Computed values

PET-OMat-S+D3(BJ) (machine-learned potential) gives MoSeTe (R3m, No. 160) ([1-100], [11-20] shear strain component = +4.5%) a strain-induced change in total energy of 7.624 meV atom⁻¹ and a τ_shear of 2.426 GPa.
PET-OMat-S (machine-learned potential) predicts that MoWN2 (P-3m1, No. 164) (biaxially strained by +2% in the (0001) plane) has a strain-induced change in total energy of 15.96 meV atom⁻¹ and a ⟨σ_∥⟩ (tension positive) of 12.01 GPa.
GGA-PBEsol predicts that Ge5Si3 (P3m1, No. 156) (+2.4% biaxial strain in (0001), no Poisson relaxation) has a strain-induced change in total energy of 14.88 meV atom⁻¹ and a ⟨σ_∥⟩ (tension positive) of 4.275 GPa.
PET-OMat-S+D3(BJ) (machine-learned potential) gives Ga4Se3S (P3m1, No. 156) (biaxially strained by -2% in the (0001) plane) a strain-induced change in total energy of 7.600 meV atom⁻¹ and a ⟨σ_∥⟩ (tension positive) of -2.680 GPa.
GGA-PBE predicts that BeGa2O4 (P21/m) (+2.4% biaxial strain in the (001) plane) has a strain-induced change in total energy of 8.504 meV atom⁻¹ and a ⟨σ_∥⟩ (tension positive) of 4.805 GPa.
SevenNet-l3i5 (machine-learned potential) predicts that NiAs-type chromium monotelluride (biaxially strained by +2.4% in the (11-20) plane) has a strain-induced change in total energy of 5.459 meV atom⁻¹ and a ⟨σ_∥⟩ (tension positive) of 1.548 GPa.
GGA-PBEsol gives lithium aluminum disulfide (P3m1, No. 156) (biaxially strained by +1.5% in the (0001) plane) a strain-induced change in total energy of 2.667 meV atom⁻¹ and a ⟨σ_∥⟩ (tension positive) of 1.539 GPa.
GFN1-xTB (tight binding) gives SnGeSi3 (R3m, No. 160) (biaxially strained by +2% in the (0001) plane) a strain-induced change in total energy of 6.609 meV atom⁻¹ and a ⟨σ_∥⟩ (tension positive) of 2.231 GPa.
MACE-MPA-0 (machine-learned potential) gives zincblende zinc selenide (F-43m, No. 216) (biaxially strained by +3% in the (001) plane) a strain-induced change in total energy of 8.448 meV atom⁻¹ and a ⟨σ_∥⟩ (tension positive) of 1.823 GPa.
GGA-PBE predicts that SnGe9 (Imm2, No. 44) (biaxially strained by -3% in the (100) plane) has a strain-induced change in total energy of 19.16 meV atom⁻¹ and a ⟨σ_∥⟩ (tension positive) of -4.178 GPa.
GGA-PBEsol gives akimotoite (magnesium metasilicate) (biaxially strained by -3% in the (0001) plane) a strain-induced change in total energy of 28.33 meV atom⁻¹ and a ⟨σ_∥⟩ (tension positive) of -17.63 GPa.
rev-vdW-DF2 gives B2NP (R3m, No. 160) (ε_[0001] = +2.4%, uniaxial) a strain-induced change in total energy of 8.786 meV atom⁻¹ and a uniaxial stress (tension positive) of 12.97 GPa.
MACE-MPA-0 (machine-learned potential) gives wurtzite SiGe (P63mc) (-1.2% uniaxial strain along [0001]) a strain-induced change in total energy of 1.578 meV atom⁻¹ and a uniaxial stress (tension positive) of -1.925 GPa.
PET-OMat-S (machine-learned potential) predicts that MoW3Si8 (P2/m, No. 10) (ε_[001] = +0.8%, uniaxial) has a strain-induced change in total energy of 1.003 meV atom⁻¹ and a uniaxial stress (tension positive) of 3.028 GPa.
PET-OMat-S (machine-learned potential) predicts that Si11C (Cm, No. 8) ([010], [001] shear strain component = +3%) has a strain-induced change in total energy of 2.846 meV atom⁻¹ and a τ_shear of 1.642 GPa.
PET-OMAD-S+D3(BJ) (machine-learned potential) predicts that SnHfSSe3 (P3m1, No. 156) (biaxially strained by +3% in the (0001) plane) has a strain-induced change in total energy of 15.74 meV atom⁻¹ and a ⟨σ_∥⟩ (tension positive) of 3.636 GPa.
DFT-LDA predicts that HfBaN2 (R3m, No. 160) (biaxially strained by -2.4% in the (0001) plane) has a strain-induced change in total energy of 14.79 meV atom⁻¹ and a ⟨σ_∥⟩ (tension positive) of -5.487 GPa.
PET-OMat-S (machine-learned potential) predicts that FeCd13 (C2/m) (+3% uniaxial strain along [010], other dimensions held) has a strain-induced change in total energy of 3.022 meV atom⁻¹ and a uniaxial stress (tension positive) of 1.450 GPa.
SevenNet-0 (machine-learned potential) gives Ge3N2P2 (Pm, No. 6) (biaxially strained by -1% in the (001) plane) a strain-induced change in total energy of 0.876 meV atom⁻¹ and a ⟨σ_∥⟩ (tension positive) of -0.854 GPa.
MACE-MPA-0 (machine-learned potential) predicts that TiHfSiGe (Pm, No. 6) (-3% biaxial strain in (001), no Poisson relaxation) has a strain-induced change in total energy of 35.71 meV atom⁻¹ and a ⟨σ_∥⟩ (tension positive) of -12.47 GPa.
GFN1-xTB (tight binding) predicts that 4H-germanium (+4.5% biaxial strain in (0001), no Poisson relaxation) has a strain-induced change in total energy of 43.17 meV atom⁻¹ and a ⟨σ_∥⟩ (tension positive) of 5.370 GPa.
GGA-PBEsol gives AgLi4F5 (C2/m, No. 12) (biaxially strained by +1.5% in the (001) plane) a strain-induced change in total energy of 0.987 meV atom⁻¹ and a ⟨σ_∥⟩ (tension positive) of 1.479 GPa.
MACE-MPA-0 (machine-learned potential) gives GaInN2 (P3m1, No. 156) (ε_[1-100] = -1.5%, uniaxial) a strain-induced change in total energy of 1.539 meV atom⁻¹ and a uniaxial stress (tension positive) of -2.364 GPa.
PBE+D4 predicts that GaBP2 (R3m, No. 160) (+2% biaxial strain in (0001), no Poisson relaxation) has a strain-induced change in total energy of 9.577 meV atom⁻¹ and a ⟨σ_∥⟩ (tension positive) of 4.674 GPa.
MACE-MPA-0 (machine-learned potential) gives WFe7 (Im-3m, No. 229) ([110], [001] shear strain component = +1.5%) a strain-induced change in total energy of 1.044 meV atom⁻¹ and a τ_shear of 1.841 GPa.
PBE+D3(BJ) predicts that Bi2SbTe3 (P3m1, No. 156) (biaxially strained by +2% in the (0001) plane) has a strain-induced change in total energy of 5.226 meV atom⁻¹ and a ⟨σ_∥⟩ (tension positive) of 1.256 GPa.
PET-MAD-S 1.6 (machine-learned potential) gives CdKSb (P4/nmm, No. 129) (biaxially strained by -1% in the (001) plane) a strain-induced change in total energy of 0.897 meV atom⁻¹ and a ⟨σ_∥⟩ (tension positive) of -0.460 GPa.
GGA-PBE predicts that Cd2K3Cl7 (I4/mmm, No. 139) (biaxially strained by -1.5% in the (100) plane) has a strain-induced change in total energy of 2.563 meV atom⁻¹ and a ⟨σ_∥⟩ (tension positive) of -0.784 GPa.
rev-vdW-DF2 gives a 2D sheet of GeSb2Se4 (strained +2.4% along both in-plane axes) a strain-induced change in total energy of 7.846 meV atom⁻¹ and a mean in-plane stress (σ_xx + σ_yy)/2 (negative in compression) of 2.585 N/m.
MEAM (force field) gives B1 titanium carbide (+3% biaxial strain in (111), no Poisson relaxation) a strain-induced change in total energy of 32.05 meV atom⁻¹ and a ⟨σ_∥⟩ (tension positive) of 14.81 GPa.
Stillinger-Weber (force field) predicts that Zn2HgCdS4 (P3m1, No. 156) (biaxially strained by -2% in the (0001) plane) has a strain-induced change in total energy of 7.985 meV atom⁻¹ and a ⟨σ_∥⟩ (tension positive) of -2.811 GPa.
PET-MAD-S 1.6 (machine-learned potential) gives ZnAgPt2 (Pmmm, No. 47) (biaxially strained by +1% in the (100) plane) a strain-induced change in total energy of 2.292 meV atom⁻¹ and a ⟨σ_∥⟩ (tension positive) of 2.332 GPa.